Calculated properties

compound; symmetry; system; functional; remark; vacancy–solute binding energy, positive for attraction [eV]
NbC; Fm-3m; Os migration by the vacancy mechanism, on Nb's site, paired with a vacancy of Nb; r²SCAN; not checked against measurements; 0.31
orthorhombic TiSi; Pnma, #62; Ca diffusion by exchange with a vacancy, substituting for Si, with an Si vacancy partner, cell setting b < c < a; RPBE on r2SCAN geometries; "not checked against measurements; the host rearranges differently round the pair and the lone vacancy; in the lowest pair an atom of Ti has filled the Si vacancy and left its own site empty"; 1.68
orthorhombic TiSi2; Cmcm, #63; Al diffusion by exchange with a vacancy, on the Si site, paired with a V_Si, axes a < c < b; r²SCAN; not checked against measurements; -0.07
tetragonal MoSi2; I4/mmm, #139; Cr diffusion by exchange with a vacancy, replacing molybdenum, with a molybdenum-site vacancy as its partner; r²SCAN; "not checked against measurements; may not be converged with the cell's size"; 0.02
cubic AuAl2; Fm-3m, #225; Si diffusion by exchange with a vacancy, replacing aluminum, with an aluminum-site vacancy as its partner; r²SCAN; not checked against measurements; 0.20
cubic RuAl; Pm-3m, #221; Ge diffusion by exchange with a vacancy, starting from Ge_Ru + V_Ru, lowest-energy pair with Ge moved to the Al site; RPBE on r2SCAN geometries; "not checked against measurements; the host rearranges differently round the pair and the lone vacancy"; 0.55
hexagonal MoC; P-6m2, #187; Cr diffusion by exchange with a vacancy, replacing molybdenum, with a molybdenum-site vacancy as its partner; RPBE on r2SCAN geometries; not checked against measurements; 0.05
W2C; P-31m; Re migration by the vacancy mechanism, on W's site, paired with a vacancy of W; optB86b-vdW on r2SCAN geometries; not checked against measurements; 0.23
VN; P-6m2; Ni migration by the vacancy mechanism, on N's site, paired with a vacancy of N; RPBE on r2SCAN geometries; not checked against measurements; 0.75
Ta2C; P-3m1; Zr migration by the vacancy mechanism, on Ta's site, paired with a vacancy of Ta; RPBE on r2SCAN geometries; not checked against measurements; 0.33
Ni3Si; Pm-3m; Re migration by the vacancy mechanism, on Ni's site, paired with a vacancy of Ni; optB86b-vdW on r2SCAN geometries; not checked against measurements; 0.18
cubic ZrC; Fm-3m, #225; K diffusion by exchange with a vacancy, replacing zirconium, with a zirconium-site vacancy as its partner; PBEsol on r2SCAN geometries; not checked against measurements; 4.67
tetragonal Ru2Al3; I4/mmm, #139; Sc diffusion by exchange with a vacancy, replacing ruthenium, with a ruthenium-site vacancy as its partner; RPBE on r2SCAN geometries; "not checked against measurements; a structure wasn't relaxed in its final electronic state"; 0.37
NbB2; P6/mmm; Au migration by the vacancy mechanism, on Nb's site, paired with a vacancy of Nb; optB86b-vdW on r2SCAN geometries; not checked against measurements; 0.86
trigonal Ni2Al3; P-3m1, #164; Ge diffusion by exchange with a vacancy, replacing aluminum, with an aluminum-site vacancy as its partner; PBEsol on r2SCAN geometries; "not checked against measurements; a lower resting form in this method isn't counted"; 0.22
orthorhombic Ni2Si; Pnma, #62; Ti diffusion by exchange with a vacancy, Ni sublattice, paired with V_Ni, lattice parameters b < a < c; r²SCAN; not checked against measurements; 0.28